Calculated properties

According to HSE06, the (100) surface of Sc5Co (C2/m) (20.3 Å film) has a calculated band gap E_g of 0.0 eV. At the PBEsol level, the La2Pd2Te(1 0 0) surface (P4/mbm) (7.8 Å slab) shows a calculated band gap E_g of 0.0 eV.